1. monoclinic hafnium dioxide, barium incorporated on the hafnium sublattice adjacent to a fluorine interstitial defect, charge 0, spin 1/2, about C1 symmetry, nucleus: O with 2 Hf at 2.08 to 2.23 Å, 1 O at 2.33 Å and 1 Ba at 2.43 Å, with the most spin: r2SCAN on HSE06 geometries (remark: a lower, rearranged state exists; in a test radical the isotropic part was over 25% off the all-electron value) isotropic ¹⁷O hyperfine coupling a -86.1 MHz, axial ¹⁷O hyperfine coupling b (A∥ = a + 2b) -101 MHz
2. monoclinic zirconium oxide, gallium incorporated on the zirconium sublattice adjacent to hafnium incorporated on the zirconium sublattice, charge 0, spin 1/2, about C1 symmetry, nucleus: O with 1 Ga at 1.91 Å and 2 Zr at 2.03 to 2.15 Å, 2.74 Å from the atom with the most spin: DD-PBE0 on HSE06 geometries (remark: a lower, rearranged state exists) isotropic ¹⁷O hyperfine coupling a -3.45 MHz, axial ¹⁷O hyperfine coupling b (A∥ = a + 2b) -3.94 MHz, quadrupole coupling eQVzz/h of ¹⁷O -2.30 MHz, net spin on the atom (in its Voronoi cell) 0.020 electrons